At the r²SCAN+rVV10 level, a free-standing (011) film of 8 cation layers cut from monoclinic (P21/c) Hf0.5Zr0.5O2 (Hf and Zr in alternate planes, with 3 H2O taken up on each face per 38 Å² cell) (remark: not checked against measurements; sensitive to the arrangement of H) shows a spacing between cation layers 7 and 8 (counted from the face with the higher vacuum level) of 1.603 Å.

At the r²SCAN+rVV10 level, a slab model of the monoclinic ZrO2 (110) surface (P21/c, free-standing, 16 cation layers) (bare) (remark: not checked against measurements) shows a spacing between cation layers 7 and 8 (counted from the surface, mean of both faces) of 1.514 Å and a spacing between cation layers 8 and 9 (counted from the surface, mean of both faces) of 2.125 Å.

At the r²SCAN+rVV10 level, an isolated slab with 8 metal-atom layers built from bulk P42/nmc HfO2 in the (112) orientation (indexed on a 3.6 × 3.6 × 5.2 Å cell, at +1.5% biaxial strain, bare) (remark: not checked against measurements; it may have no barrier to the lower form; only metastable) shows a spacing between cation layers 7 and 8 (counted from the face with the higher vacuum level) of 1.363 Å.

According to r²SCAN+rVV10, a free-standing (010) film of 10 cation layers cut from β (C2/m) Ga2O3 (indexed on a 12.2 × 3.0 × 5.8 Å cell, with 3 HCl taken up on each face per 69 Å² cell) (remark: not checked against measurements; sensitive to the arrangement of H) has a spacing between cation layers 7 and 8 (counted from the face with the higher vacuum level) of 1.523 Å, a spacing between cation layers 8 and 9 (counted from the face with the higher vacuum level) of 1.537 Å and a spacing between cation layers 9 and 10 (counted from the face with the higher vacuum level) of 1.485 Å.

At the r²SCAN+rVV10 level, an unsupported ultrathin film of rutile-phase TiO2 (P42/mnm) consisting of 10 cation planes parallel to (001) (2×2 cell, with 12 H2O taken up on each face per 84 Å² cell) (remark: not checked against measurements; some molecules are loosely bound and turn easily; sensitive to the arrangement of H) shows a spacing between cation layers 7 and 8 (counted from the face with the higher vacuum level) of 1.522 Å, a spacing between cation layers 8 and 9 (counted from the face with the higher vacuum level) of 1.425 Å and a spacing between cation layers 9 and 10 (counted from the face with the higher vacuum level) of 1.543 Å.

At the r²SCAN+rVV10 level, an unsupported ultrathin film of rutile-phase GeO2 (P42/mnm) consisting of 16 cation planes parallel to (001) (bare) (remark: not checked against measurements) shows a spacing between cation layers 7 and 8 (counted from the surface, mean of both faces) of 1.422 Å and a spacing between cation layers 8 and 9 (counted from the surface, mean of both faces) of 1.450 Å.

According to r²SCAN+rVV10, a free-standing α-Al2O3(01-12) slab (corundum, R-3c) with 14 cation layers (indexed on a 4.8 × 4.8 × 13.0 Å cell, bare) (remark: not checked against measurements) has a spacing between cation layers 7 and 8 (counted from the surface, mean of both faces) of 1.414 Å.

At the r²SCAN+rVV10 level, a cubic MgO (210) slab model (rock salt, Fm-3m, 16 cation layers, no substrate) (2×1 cell, with 4 H2O taken up on each face per 39 Å² cell) (remark: not checked against measurements) shows a spacing between cation layers 7 and 8 (counted from the surface, mean of both faces) of 0.934 Å and a spacing between cation layers 8 and 9 (counted from the surface, mean of both faces) of 0.938 Å.